Within r²SCAN, Zn2Ge3O8 (space group C2/m, #12) is found to have a rms displacement along one axis at 0 K (Zn) of 0.041 Å, a rms displacement along one axis at 0 K (Ge) of 0.033 Å and a rms displacement along one axis at 0 K (O) of 0.050 Å.

Electrons in the conduction band of InTaO3 (space group C2/m, #12) was studied in r2SCAN + spin-orbit coupling, where its Seebeck coefficient at 600 K (doping 1e+18 per cm³) equals -601 μV/K, its Seebeck coefficient at 600 K (doping 1e+19 per cm³) equals -404 μV/K, its Seebeck coefficient at 600 K (doping 1e+20 per cm³) equals -218 μV/K and its Seebeck coefficient at 600 K (doping 1e+21 per cm³) equals -83 μV/K.

In4S3 (space group Pnnm, #58) was studied in HSE06 + spin-orbit coupling, where its undoped conductivity over relaxation time (a, 600 K) equals 0.00017 ×10¹⁸ per Ω m s, its undoped conductivity over relaxation time (a, 900 K) equals 0.0090 ×10¹⁸ per Ω m s, its undoped conductivity over relaxation time (b, 600 K) equals 0.00022 ×10¹⁸ per Ω m s, its undoped conductivity over relaxation time (b, 900 K) equals 0.012 ×10¹⁸ per Ω m s, its undoped conductivity over relaxation time (c, 600 K) equals 0.00012 ×10¹⁸ per Ω m s and its undoped conductivity over relaxation time (c, 900 K) equals 0.0072 ×10¹⁸ per Ω m s.

Within r2SCAN + spin-orbit coupling, electrons in KBS2 (space group R-3c) is found to have a Seebeck coefficient at 900 K (doping 1e+18 per cm³) of -778 μV/K, a Seebeck coefficient at 900 K (doping 1e+19 per cm³) of -579 μV/K, a Seebeck coefficient at 900 K (doping 1e+20 per cm³) of -380 μV/K and a Seebeck coefficient at 900 K (doping 1e+21 per cm³) of -178 μV/K.

Within r2SCAN+rVV10, Ca2PI (space group R-3m, #166) (T = 600 K) is found to have a lattice thermal conductivity within one 100 nm grain (a) of 1.5 W/(m K), a lattice thermal conductivity within one 100 nm grain (b) of 1.5 W/(m K) and a lattice thermal conductivity within one 100 nm grain (c) of 0.68 W/(m K).

MgPdAu2 (space group P4/mmm) was studied in PBEsol + spin-orbit coupling, where its plasma energy equals 4.7 eV, its root mean square Fermi speed equals 0.84 ×10⁶ m/s, its states of both spins at Fermi level equals 0.20 per eV per atom, its electron phonon coupling lambda equals 0.13, its transport electron phonon coupling equals 0.13 and its phonon energy below which half of the transport coupling lies equals 11 meV.

SrAg2SiSe2S2 (space group C2, #5) was studied in r²SCAN (remark: without LO-TO splitting), where its top optical phonon equals 508 cm⁻¹.

Within r²SCAN, Al4TiO8 (space group C2/m, #12) (T = 600 K) is found to have a cubic forces at classical thermal displacements percent of harmonic of 18, a four phonon percent of heat carrying phonons scattering of 11 and a tunnelling percent of conductivity of 13.

ilmenite-type magnesium metagermanate (space group R-3, #148) was studied in r²SCAN, where its Frohlich coupling (hole) equals 5.0 and its Frohlich coupling (electron) equals 1.5.

Within r2SCAN+U and HSE06, vanadium(IV) oxyfluoride (VOF2) (space group P1, #1) (remark: signs depend on the cell's orientation) is found to have a piezoelectric stress coefficient (e11) of 0.36 C/m², a piezoelectric stress coefficient (e12) of 0.01 C/m², a piezoelectric stress coefficient (e13) of 0.15 C/m², a piezoelectric stress coefficient (e14) of 0.12 C/m², a piezoelectric stress coefficient (e15) of -0.07 C/m² and a piezoelectric stress coefficient (e16) of -0.06 C/m².

Within r²SCAN, chalcopyrite cadmium silicon diphosphide is found to have a band edge's slope at 300 K (valence edge at a fixed lattice) of 0.10 meV/K, a band edge's zero point shift (valence edge at a fixed lattice) of 29 meV and a band edge's shift at 300 K (valence edge at a fixed lattice) of 46 meV.

Within r2SCAN+U, MgMnO(PO4) (space group Cc) (at 300 K) is found to have a lattice thermal conductivity of 4.0 W/(m K), an isotopically pure lattice thermal conductivity of 4.0 W/(m K), a lattice thermal conductivity in 100 nm grains of 3.2 W/(m K), a lattice thermal diffusivity of 1.6 mm²/s, an isochoric heat capacity of 2.56 MJ/(m³ K) and a heat capacity weighted anharmonic linewidth percent of frequency of 2.6.

Within HSE06 + spin-orbit coupling, AsTeSe (space group C2/m, #12) is found to have a undoped conductivity over relaxation time (best conducting, 300 K) of 0.00027 ×10¹⁸ per Ω m s, a undoped conductivity over relaxation time (best conducting, 600 K) of 0.056 ×10¹⁸ per Ω m s, a undoped conductivity over relaxation time (best conducting, 900 K) of 0.58 ×10¹⁸ per Ω m s, a undoped conductivity over relaxation time (second, 300 K) of 0.00015 ×10¹⁸ per Ω m s, a undoped conductivity over relaxation time (second, 600 K) of 0.040 ×10¹⁸ per Ω m s and a undoped conductivity over relaxation time (second, 900 K) of 0.43 ×10¹⁸ per Ω m s.

LuGaO3 (space group P63cm, #185) (T = 600 K) was studied in r²SCAN, where its lattice thermal conductivity equals 7.1 W/(m K), its isotopically pure lattice thermal conductivity equals 7.2 W/(m K), its lattice thermal conductivity in 100 nm grains equals 4.3 W/(m K), its lattice thermal diffusivity equals 2.2 mm²/s, its isochoric heat capacity equals 3.27 MJ/(m³ K) and its heat capacity weighted anharmonic linewidth percent of frequency equals 4.2.

MgHgTe2 (space group I-42d) was studied in HSE06 + spin-orbit coupling, where its undoped carriers of each sign (900 K) equals 4.6e+15 per cm³.

Within r²SCAN, PZT 80/20 (Pb5Zr4TiO15) (space group Cm, #8) is found to have a largest shear thickness coupling k2 of 46.4 %, a largest clamped film e31f of 5.01 C/m² and a largest harvesting figure of 41.5 GPa.

K6CoS4 (space group P63mc, #186) was studied in r2SCAN+rVV10, where its mean phonon frequency (K) equals 120 cm-1, its mean phonon frequency (Co) equals 162 cm-1 and its mean phonon frequency (S) equals 187 cm-1.

LaAg2Si2 (space group I4/mmm, #139) was studied in r²SCAN, where its highest phonon frequency equals 430 cm-1, its mean phonon frequency equals 168 cm-1, its Debye temperature of the mean phonon frequency equals 323 K, its widest phonon gap equals 116 cm-1, its zero point energy equals 31.3 meV/atom and its isochoric specific heat at 298 K equals 0.283 J/(g K).

pyrochlore Er2Mn2O7 was studied in r2SCAN+U, where its mean on site force constant (Er) equals 231 N/m, its mean on site force constant (Mn) equals 423 N/m and its mean on site force constant (O) equals 225 N/m.

beta-LiUO2(AsO4) (space group P-1, #2) was studied in r²SCAN, where its energy of formation equals -2.4 eV per atom.

Within r²SCAN, Ni2HfGa (space group Fm-3m) is found to have a phonon energy below which half of the resistivity at 77 K lies of 6.7 meV.

Within r²SCAN, beta-Zn2P2O7 (space group C2/m) is found to have an electronic permittivity of 3.04, an ionic permittivity of 11.2, a refractive index of 1.74, a birefringence of 0.030, a reflectance below the gap of 0.074 and an electronic polarisability of 11.4 Å³ per formula unit.

Nb4GaSnC2 (space group P-6m2, #187) was studied in r²SCAN, where its plasma energy equals 4.8 eV, its root mean square Fermi speed equals 0.54 ×10⁶ m/s, its states of both spins at Fermi level equals 0.46 per eV per atom, its electron phonon coupling lambda equals 0.60, its transport electron phonon coupling equals 0.61 and its phonon energy below which half of the transport coupling lies equals 21 meV.

Electrons in the conduction band of Te2SO7 (space group Pmn21, #31) was studied in HSE06 + spin-orbit coupling, where its Seebeck coefficient at 300 K (doping 1e+18 per cm³) equals -651 μV/K, its Seebeck coefficient at 300 K (doping 1e+19 per cm³) equals -453 μV/K, its Seebeck coefficient at 300 K (doping 1e+20 per cm³) equals -262 μV/K and its Seebeck coefficient at 300 K (doping 1e+21 per cm³) equals -99 μV/K.